First-principles data

GaAlNi$_{3}$Ta (Pmmm), 2:2 superlattice by r²SCAN => mean interatomic distance between gallium and its 8 nearest neighbouring atoms 2.468 Å
GaAlHgNi$_{3}$ (Pmmm), 1:1 superlattice by r²SCAN => mean interatomic distance between gallium and its 8 nearest neighbouring atoms 2.470 Å
GaAl (C2/m), 2:2 superlattice by r²SCAN => mean interatomic distance between gallium and its 8 nearest neighbouring atoms 2.793 Å, mean interatomic distance between aluminum and its 8 nearest neighbouring atoms 2.771 Å